{"compound": "Rh₂CoPb", "space_group": "I4/mmm", "system": "strained +4.5% in shear between [001] and [100]", "method": "PET-OMat-S (machine-learned potential)", "strain energy per atom [meV/atom]": 6.370, "shearing stress (τ) [GPa]": 2.888}
{"compound": "Ba3SrMg2Si4O14", "space_group": "Cm", "system": "+2% uniaxial strain along [010]", "method": "PBEsol", "strain energy per atom [meV/atom]": 2.159, "σ (uniaxial, tension positive) [GPa]": 2.459}
{"compound": "ZrMoSi", "space_group": "Pnma", "system": "under biaxial strain of -2% in the (100) plane", "method": "PET-OMat-S (machine-learned potential)", "strain energy per atom [meV/atom]": 14.01, "average in-plane stress (tensile positive) [GPa]": -6.530}
{"compound": "Sr₄Te₃S", "space_group": "Pm3̄m", "system": "uniaxial strain ε = -1% along [001]", "method": "r²SCAN", "strain energy per atom [meV/atom]": 1.014, "σ (uniaxial, tension positive) [GPa]": -0.908}
{"compound": "LiCdInSe3", "space_group": "Cm", "system": "+2% biaxial strain in the (010) plane", "method": "r²SCAN", "strain energy per atom [meV/atom]": 4.439, "average in-plane stress (tensile positive) [GPa]": 1.294}
{"compound": "MgPb₃Sn₂Se₆", "space_group": "P3m1", "system": "uniaxial strain ε = +2% along [112̄0]", "method": "r²SCAN", "strain energy per atom [meV/atom]": 1.983, "σ (uniaxial, tension positive) [GPa]": 1.171}
{"compound": "TiNbMoCu", "space_group": "Pmmm", "system": "under biaxial strain of +1.5% in the (001) plane", "method": "SevenNet-l3i5 (machine-learned potential)", "strain energy per atom [meV/atom]": 2.478, "average in-plane stress (tensile positive) [GPa]": 1.637}
{"compound": "W₆Mo₃Cr₃C₇N₅", "space_group": "P1", "system": "under biaxial strain of +1% in the (001) plane", "method": "MACE-MPA-0 (machine-learned potential)", "strain energy per atom [meV/atom]": 3.761, "average in-plane stress (tensile positive) [GPa]": 6.028}
{"compound": "Li2ZnTi3O8", "space_group": "P213", "system": "-0.8% biaxial strain in the (001) plane", "method": "r²SCAN", "strain energy per atom [meV/atom]": 0.778, "average in-plane stress (tensile positive) [GPa]": -1.507}
{"compound": "nickel trialuminide", "space_group": "Pmmm", "system": "under biaxial strain of -0.8% in the (010) plane", "method": "EAM (force field)", "strain energy per atom [meV/atom]": 0.598, "average in-plane stress (tensile positive) [GPa]": -0.916}
{"compound": "HfZnBi", "space_group": "I4/mmm", "system": "strained +1.5% in shear between [110] and [001]", "method": "PET-OMAD-S (machine-learned potential)", "strain energy per atom [meV/atom]": 0.503, "shearing stress (τ) [GPa]": 0.492}
{"compound": "GaBN2", "space_group": "P-4m2", "system": "-1% uniaxial strain along [110]", "method": "SCAN+rVV10", "strain energy per atom [meV/atom]": 0.929, "σ (uniaxial, tension positive) [GPa]": -3.242}
{"compound": "TiWAl₁₀", "space_group": "P312", "system": "under biaxial strain of +1% in the (0001) plane", "method": "MACE-MPA-0 (machine-learned potential)", "strain energy per atom [meV/atom]": 2.276, "average in-plane stress (tensile positive) [GPa]": 2.302}
{"compound": "Hf₃InO", "space_group": "Cmcm", "system": "under biaxial strain of +3% in the (001) plane", "method": "MACE-MPA-0 (machine-learned potential)", "strain energy per atom [meV/atom]": 19.64, "average in-plane stress (tensile positive) [GPa]": 5.754}
{"compound": "Fe7Ni3", "space_group": "C2/m", "system": "-1% uniaxial strain along [001]", "method": "MACE-MPA-0 (machine-learned potential)", "strain energy per atom [meV/atom]": 0.501, "σ (uniaxial, tension positive) [GPa]": -1.400}
{"compound": "SnSi₄Ge₅", "space_group": "Imm2", "system": "strained +4.5% in shear between [100] and [001]", "method": "r²SCAN", "strain energy per atom [meV/atom]": 9.757, "shearing stress (τ) [GPa]": 3.047}
{"compound": "HgZnSSe", "space_group": "R3m", "system": "under biaxial strain of +1.5% in the (0001) plane", "method": "LDA", "strain energy per atom [meV/atom]": 3.176, "average in-plane stress (tensile positive) [GPa]": 1.451}
{"compound": "LaSO", "space_group": "Cmce", "system": "under biaxial strain of -3.6% in the (010) plane", "method": "SCAN", "strain energy per atom [meV/atom]": 29.52, "average in-plane stress (tensile positive) [GPa]": -6.902}
{"compound": "Hg₂Zn₅S₅Se₂", "space_group": "R3m", "system": "under biaxial strain of -0.8% in the (0001) plane", "method": "Stillinger-Weber (force field)", "strain energy per atom [meV/atom]": 1.145, "average in-plane stress (tensile positive) [GPa]": -1.026}
{"compound": "Bi₂OS₂", "space_group": "P4/nmm", "system": "under biaxial strain of -2.25% in the (001) plane", "method": "PET-MAD-S 1.6+D3(BJ) (machine-learned potential)", "strain energy per atom [meV/atom]": 12.62, "average in-plane stress (tensile positive) [GPa]": -4.210}
{"compound": "Ba₃SrMg₄", "space_group": "P4/mmm", "system": "uniaxial strain ε = +3% along [001]", "method": "SevenNet-l3i5 (machine-learned potential)", "strain energy per atom [meV/atom]": 0.976, "σ (uniaxial, tension positive) [GPa]": 0.240}
{"compound": "BaSrNH", "space_group": "Cm", "system": "under biaxial strain of -1% in the (010) plane", "method": "PBEsol", "strain energy per atom [meV/atom]": 1.075, "average in-plane stress (tensile positive) [GPa]": -0.760}
{"compound": "copper germanium selenide", "space_group": "Cc", "system": "uniaxial strain ε = +1% along [100]", "method": "PBEsol", "strain energy per atom [meV/atom]": 0.520, "σ (uniaxial, tension positive) [GPa]": 0.822}
{"compound": "WCo₄NiSi₉", "space_group": "R3m", "system": "-3.6% axial strain along [11̄00] at fixed cross-section", "method": "MACE-MPA-0 (machine-learned potential)", "strain energy per atom [meV/atom]": 16.30, "σ (uniaxial, tension positive) [GPa]": -11.01}